Formula & Space group & System & Functional & Result \\
\hline
Ga8SeS7 & P3m1 & at 0.5 GPa & LDA & computed direct gap E$_g$,dir 1.270 eV \\
MoSeTe & P6$_3$mc & +0.5% isotropic strain within the (0001) plane & PBE+D3(BJ) & energy relative to the unstrained structure 0.547 meV/atom; average in-plane normal stress (+ tensile, − compressive) 0.916 GPa \\
NbMnB2 & Amm2 & - & PET-OMat-S (machine-learned potential) & volume per atom 10 A^3/atom \\
ZrMoS$_4$ & - & atomically thin sheet, in-plane strain: +1%, biaxial & PBE & conduction band minimum below the vacuum level 6.2 eV \\
SiO$_2$ (silicon dioxide) & Pna2$_1$ & - & PBE & longest Si–neighbour distance in the first coordination sphere 1.627 Å \\
ferroelectric CDP & - & -0.8% isotropic strain within the (001) plane & HSE06 & computed band gap E$_g$ 7.2 eV \\
Al$_4$NPSb$_2$ & R3m & - & PBE & E$_{form}$ -0.2 eV atom⁻¹ \\
ordered Ta$_{0.5}$Nb$_{0.5}$N & P-62m & +3% shear, axes [1-100] and [0001] & SevenNet-0 (machine-learned potential) & energy relative to the unstrained structure 4.496 meV/atom; shear stress component 4.336 GPa \\